Task: estimate the HSE06@PBE result for tetragonal WMoO6 (No. 85) (+1.5% equibiaxial strain in (001), other strain components zero).
Answer: computed bandgap 1.78 eV

Task: estimate the PBE result for Zn2As2O7 (C2/m) (-2.4% biaxial strain in the (010) plane).
Answer: computed bandgap 1.83 eV

Task: estimate the PBEsol result for monoclinic TaNb3V2C3 (No. 8) (+6.75% [001]/[010] shear strain).
Answer: computed bandgap 0.00 eV

Task: estimate the PBEsol result for rhombohedral Sc6GaN7 (No. 166) (cell parameters taken from Sc6InN7).
Answer: computed bandgap 0.17 eV